First-principles data

Task: estimate the r2SCAN result for La₂Au₄ZnSi₃ [P4̄m2, #115].
Answer: reflectivity (450 nm) 52 %, reflectivity (550 nm) 51 %, reflectivity (633 nm) 47 % and reflectivity (650 nm) 47 %

Task: estimate the r2SCAN result for MgRuSb [P4/nmm, #129].
Answer: volume-specific absorption cross-section σ_abs/V of a small sphere in H₂O (400–700 nm) 14 μm²/μm³ and volume-specific absorption cross-section σ_abs/V of a small sphere in H₂O (700–1350 nm) 6.0 μm²/μm³

Q: What does HSE06 give for RbAcTiS₄ [P2₁/m, #11]?
A: The calculated energy gap is 3.23 eV.

Q: What does r2SCAN give for Li₄RhSbO₆ [C2, #5]?
A: The calculated minimum direct band gap with spin-orbit coupling is 2.66 eV.

Task: estimate the r2SCAN result for Cd₂OSe [I4̄2d, #122].
Answer: conduction-band effective mass 0.07 m₀

Q: What does r2SCAN give for Tb3FeGaS7 [P63] (remark: 4f levels left out)?
A: The calculated energy gap is 0.71 eV.

Task: estimate the r2SCAN shifted to the HSE06 gap result for KPr(CO3)2 [C2/c] (remark: 4f levels left out).
Answer: direct absorption edge (α = 1 μm⁻¹) 6.82 eV, calculated absorption onset energy minus bandgap 0.80 eV, direct absorption edge (α = 10 μm⁻¹) 7.43 eV, optical absorption coefficient for vertical transitions at a wavelength of 589 nm 0.00 per μm and ideal PCE at 0.5 μm absorber thickness (direct transitions only) 0.0 %

Task: estimate the r2SCAN result for RhPt₇ [Fm3̄m, #225].
Answer: L* 90, CIELAB a* -1, color parameter b* 3 and chroma (C*_ab) 3

Q: What does r2SCAN+rVV10 shifted to the HSE06 gap give for BaLaO₂I [P2₁/m, #11]?
A: The refractive index n for 589 nm light polarised nearly normal to the b–c plane is 1.95, the refractive index for 589 nm light polarised parallel to the b-axis is 1.98 and the principal refractive index at 589 nm (axis inclined 6° to c) is 2.01.

Task: estimate the r2SCAN result for barium copper tin sulfide (BaCu₂SnS₄) [C2, #5].
Answer: nearest-neighbour Cu–S distance 2.22 Å, nearest-neighbour Sn–S distance 2.42 Å and nearest-neighbour Ba–S distance 3.27 Å

Q: What does r2SCAN give for TiPdPtCu [F-43m]?
A: The heat of formation is -0.61 eV per atom.

Task: estimate the r2SCAN result for Hf₆C₂ON₃ [C2/m, #12].
Answer: L* 89, CIELAB a* -4, color parameter b* 18 and chroma (C*_ab) 19